Computed values

Compound; Space group; System; experiment; Theory; Computed band gap [eV]
Sr₂AgHgBi₂; P3m1, #156; +1.5% biaxial strain in the (0001) plane; -; PBEsol; 0.00
Y₂CI₂; P3̄m1, #164; -; -; HSE06+D3(BJ); 1.01
barium tin oxide; R3̄m, #166; -; BaSnO3 (Pm-3m): band gap 3.0 eV; DSH; 5.42
C₇H₅Br₂NO₂; P1̄, #2; at 4.5 GPa; -; HSE06+D3; 3.55
Rb₂Cd₂SbBi; P4mm, #99; -; -; MVS; 0.44
MgZn4S3Se2; I-4m2; -; -; HSE06; 3.21
Ru₂PdNiSiGe₃; P1, #1; P1 order with 50% unlike pairs; -; HSE12s; 0.00
Ag2B2SSe3; C2; C2 order with 50% unlike pairs; -; HSE06; 2.66